{"formula": "PbCdS2", "sg": "Fd-3m", "xc": "r2SCAN+rVV10", "bulk modulus B [GPa]": 72}